| formula | case | functional | remark | result |
|---|---|---|---|---|
| 2H-WSe2 (P63/mmc) substitutionally doped with tantalum to 3.2×10²⁰ cm⁻³ (2% of the tungsten sites) | layered bulk, neutral dopants in a periodic supercell, undoped r2SCAN+rVV10 lattice parameters, without SOC | r2SCAN on r2SCAN+rVV10 geometries | not checked against measurements | folding-corrected band slope dE/dk at the Fermi surface relative to the undoped band's 0.96; spectral weight of the unfolded band at the Fermi surface 82 %; proportion of the band's wavefunction weight on Ta sites at E = EF 4.8 %; wavefunction weight of the undoped band on the replaced atom at kF 1.4 % |
| Ge (Fd-3m) with Tl on 1.56% of the Ge sites (6.8×10²⁰ cm⁻³) | periodic array of neutral dopants, at the undoped r2SCAN lattice, no spin-orbit coupling, conduction band edge taken at L | LAK on r2SCAN geometries | not checked against measurements | folding-corrected band slope dE/dk at the Fermi surface relative to the undoped band's 0.99; spectral weight of the unfolded band at the Fermi surface 78 %; proportion of the band's wavefunction weight on Tl sites at E = EF 6.6 %; wavefunction weight of the undoped band on the replaced atom at kF 1.6 % |
| SiGe (F-43m) at 6.25% Sb occupancy of the Ge site (1.5×10²¹ Sb atoms per cm³) | ordered alloy, periodically repeated neutral dopants, lattice constants fixed at the undoped r2SCAN values, no SOC | HSE06 on r2SCAN geometries | not checked against measurements | folding-corrected band slope dE/dk at the Fermi surface relative to the undoped band's 1.02; spectral weight of the unfolded band at the Fermi surface 96 %; proportion of the band's wavefunction weight on Sb sites at E = EF 8.1 %; wavefunction weight of the undoped band on the replaced atom at kF 3.3 % |
| β-Ga2O3 (C2/m) with substitutional Ge_Ga at a concentration of 1.6×10²¹ cm⁻³ (4.17% of Ga sites) | neutral dopant in a periodic supercell, site coordinated by 4 O, undoped r2SCAN lattice parameters, Cs site symmetry, without SOC | LAK on r2SCAN geometries | not checked against measurements; another form is close in energy, and other methods may prefer it | folding-corrected band slope dE/dk at the Fermi surface relative to the undoped band's 1; spectral weight of the unfolded band at the Fermi surface 94 %; proportion of the band's wavefunction weight on Ge sites at E = EF 5.9 %; wavefunction weight of the undoped band on the replaced atom at kF 2.1 % |
| 3C-SiC (F-43m) with In on 0.926% of the C sites (4.5×10²⁰ cm⁻³) | periodic array of neutral dopants, at the undoped r2SCAN lattice, no spin-orbit coupling | LAK on r2SCAN geometries | not checked against measurements | band velocity relative to the undoped band's (corrected for the array's band folding, valence band, at the level that one hole per dopant would reach) 0.96; spectral weight remaining in the unfolded VB where the Fermi level would lie for one hole per dopant 85 %; share of the band on In (valence band, at the level that one hole per dopant would reach) 0.3 %; share of the band on the replaced atom before doping (valence band, at the level that one hole per dopant would reach) 0.7 % |
| InGaZnO4 (space group R3m) doped with 1.4×10²¹ cm⁻³ Hf on 11.1% of the In sites | periodically doped crystal, Ga and Zn segregated by layer, neutral dopants in a Cs configuration, cell held at the pristine r2SCAN size and shape, no spin-orbit interaction | r²SCAN | not checked against measurements; another form is close in energy, and other methods may prefer it | folding-corrected band slope dE/dk at the Fermi surface relative to the undoped band's 0.97; spectral weight of the unfolded band at the Fermi surface 97 %; proportion of the band's wavefunction weight on Hf sites at E = EF 1.2 %; wavefunction weight of the undoped band on the replaced atom at kF 3.0 % |
| heavily Bi-doped Si3Ge (P-4m2) with 0.694% substitution on the Si sublattice (2.5×10²⁰ cm⁻³) | ordered alloy, periodic array of neutral dopants, site beside 2 Si and 2 Ge, at the undoped r2SCAN lattice, site symmetry mm2, no spin-orbit coupling | LAK on r2SCAN geometries | not checked against measurements; another form is close in energy, and other methods may prefer it | folding-corrected band slope dE/dk at the Fermi surface relative to the undoped band's 0.97; spectral weight of the unfolded band at the Fermi surface 90 %; proportion of the band's wavefunction weight on Bi sites at E = EF 2.9 %; wavefunction weight of the undoped band on the replaced atom at kF 0.5 % |
| SnO2 (P42/mnm) doped on the O site at an atomic ratio F/(F + O) = 1.04% (5.7×10²⁰ cm⁻³) | periodic charge-neutral doping, pristine r2SCAN lattice constants, SOC not included | LAK on r2SCAN geometries | not checked against measurements | folding-corrected band slope dE/dk at the Fermi surface relative to the undoped band's 1; spectral weight of the unfolded band at the Fermi surface 98 %; proportion of the band's wavefunction weight on F sites at E = EF 0.4 %; wavefunction weight of the undoped band on the replaced atom at kF 0.4 % |